Computed values

Compound & System & Method & Remark & Result \\
\hline
amorphous Si3N4 bearing 4.3 fluorine atoms and 4.3 NH groups per square nanometer & reaction F* + BuSH → SBu* + HF (BuSH = butanethiol), cell footprint 1.16 nm², gas pressure set to 10 Pa & transition-state theory on rev-vdW-DF2//r²SCAN+rVV10 & this method missed its lab check on sticking probabilities; its edge-sharing tetrahedra may be unusually reactive; one patch of a glass that a learned potential made; the slab has a lower form & log₁₀ of the net reaction rate per surface site (s⁻¹) at 150 °C, side reactions ignored -14.6; log₁₀ of the net reaction rate per surface site (s⁻¹) at 250 °C, side reactions ignored -12.1; log₁₀ of the net reaction rate per surface site (s⁻¹) at 350 °C, side reactions ignored -10.3; log₁₀ of the net reaction rate per surface site (s⁻¹) at 450 °C, side reactions ignored -9.1 \\
clean ruthenium (0001) surface & reaction AlMe2(OiPr) → AlMe(OiPr)* + Me* (AlMe2(OiPr) = isopropoxodimethylaluminium) at a full inhibitor layer of bis(dimethylamino)dimethylsilane (bound by SiMe2(NMe2)2 → SiC6H17N2* + ½ H2; 1.9 per nm²), less one molecule per cell,, cell footprint 1.57 nm², gas pressure set to 10 Pa & transition-state theory on optB88-vdW//r²SCAN+rVV10 & not checked against measurements; from a constrained structure, not a true saddle; the product can fall back, so it assumes a further step that takes 1 s; with estimated vibrations & log₁₀ of the net reaction rate per surface site (s⁻¹) at 150 °C, side reactions ignored -1.4; log₁₀ of the net reaction rate per surface site (s⁻¹) at 250 °C, side reactions ignored -1.2; log₁₀ of the net reaction rate per surface site (s⁻¹) at 350 °C, side reactions ignored -1.0 \\
a-SiO2 with an OH site density of 4.1 sites/nm² & reaction O-H* + CoCp2 → O-Co(C5H5)* + CpH (CoCp2 = bis(cyclopentadienyl)cobalt) at a full inhibitor layer of bis(dimethylamino)dimethylsilane (bound by SiMe2(NMe2)2 + H* → SiC4H12N* + C2H7N; 2.1 per nm²), less one molecule per cell,, cell footprint 1.45 nm², gas pressure set to 10 Pa & transition-state theory on rev-vdW-DF2//r²SCAN+rVV10 & not checked against measurements; from a constrained structure, not a true saddle; one patch of a glass that a learned potential made; the reference layer relaxed to a lower form; the slab has a lower form; with estimated vibrations & log₁₀ of the net reaction rate per surface site (s⁻¹) at 150 °C, side reactions ignored -9.8; log₁₀ of the net reaction rate per surface site (s⁻¹) at 250 °C, side reactions ignored -8.1; log₁₀ of the net reaction rate per surface site (s⁻¹) at 350 °C, side reactions ignored -6.9 \\
clean tungsten (110) surface & reaction Hf(NMe2)4 → C8H23HfN4* + H* (by C-H scission; Hf(NMe2)4 = tetrakis(dimethylamido)hafnium) at a full inhibitor layer of (dimethylamino)trimethylsilane (bound by SiMe3(NMe2) → SiC5H14N* + ½ H2; 2.0 per nm²), cell footprint 1.48 nm², gas pressure set to 10 Pa & transition-state theory on rev-vdW-DF2//r²SCAN+rVV10 & not checked against measurements; an unconfirmed saddle; assumes that the H is carried off; the inhibitors move aside, over an unknown barrier; with estimated vibrations & log₁₀ of the net reaction rate per surface site (s⁻¹) at 150 °C, side reactions ignored -10.4; log₁₀ of the net reaction rate per surface site (s⁻¹) at 250 °C, side reactions ignored -9.7; log₁₀ of the net reaction rate per surface site (s⁻¹) at 350 °C, side reactions ignored -9.2 \\
amorphous Al2O3 with 7.2 OH per nm² & reaction O-[C5H15N2Si]* + MoO2Cl2 → O-MoO2Cl* + [C5H15N2Si]Cl at a full inhibitor layer of tris(dimethylamino)(methyl)silane (bound by SiMe(NMe2)3 + H* → SiC5H15N2* + C2H7N; 1.8 per nm²), less one molecule per cell,, 1.11 nm² cell, gas at 10 Pa & transition-state theory on r²SCAN+rVV10 & not checked against measurements; an unconfirmed saddle; one patch of a glass that a learned potential made; the slab has a lower form; with estimated vibrations & log₁₀ of the net reaction rate per surface site (s⁻¹) at 250 °C, side reactions ignored 1.9; log₁₀ of the net reaction rate per surface site (s⁻¹) at 400 °C, side reactions ignored 1.9; log₁₀ of the net reaction rate per surface site (s⁻¹) at 550 °C, side reactions ignored 1.5 \\
amorphous WO3 with 4.1 OH per nm² (a model of tungsten's native oxide) & reaction pyridine → C5H5N(H)* (in which the surface's O-H bond parts, with what it took from the surface in brackets), 1.46 nm² cell, gas at 10 Pa & transition-state theory on r²SCAN+rVV10 & this method missed its lab check on sticking probabilities; no saddle was found; one patch of a glass that a learned potential made; the product can fall back, so it assumes a further step that takes 1 s & log₁₀ of the net reaction rate per surface site (s⁻¹) at 150 °C, side reactions ignored 2.4; log₁₀ of the net reaction rate per surface site (s⁻¹) at 250 °C, side reactions ignored -0.5; log₁₀ of the net reaction rate per surface site (s⁻¹) at 350 °C, side reactions ignored -2.4; log₁₀ of the net reaction rate per surface site (s⁻¹) at 450 °C, side reactions ignored -3.8 \\
a-HfO2 with an OH site density of 6.7 sites/nm² & reaction Hf(NMe2)4 → HfC8H24N4(H)* (in which the surface's O-H bond parts, with what it took from the surface in brackets; Hf(NMe2)4 = tetrakis(dimethylamido)hafnium) at a full inhibitor layer of ethanol (bound by EtOH + OH* → C2H5O* + H2O; 5.9 per nm²), less one molecule per cell,, cell footprint 1.19 nm², gas pressure set to 10 Pa & transition-state theory on rev-vdW-DF2//r²SCAN+rVV10 & not checked against measurements; a product has no bond to the surface, and might desorb; one patch of a glass that a learned potential made; the product can fall back, so it assumes a further step that takes 1 s; with estimated vibrations & log₁₀ of the net reaction rate per surface site (s⁻¹) at 150 °C, side reactions ignored -22.4; log₁₀ of the net reaction rate per surface site (s⁻¹) at 250 °C, side reactions ignored -22.1; log₁₀ of the net reaction rate per surface site (s⁻¹) at 350 °C, side reactions ignored -21.9 \\
hydroxylated m-ZrO2(-111) with 4.5 bridging OH/nm² & reaction O-H* + SiMe3(NMe2) → O-SiMe3* + HNMe2 (SiMe3(NMe2) = (dimethylamino)trimethylsilane), cell footprint 1.33 nm², gas pressure set to 10 Pa & transition-state theory on rev-vdW-DF2//r²SCAN+rVV10 & this method missed its lab check on sticking probabilities; includes a rearrangement of the surface & log₁₀ of the net reaction rate per surface site (s⁻¹) at 150 °C, side reactions ignored -2.7; log₁₀ of the net reaction rate per surface site (s⁻¹) at 250 °C, side reactions ignored -2.7; log₁₀ of the net reaction rate per surface site (s⁻¹) at 350 °C, side reactions ignored -2.7; log₁₀ of the net reaction rate per surface site (s⁻¹) at 450 °C, side reactions ignored -2.7 \\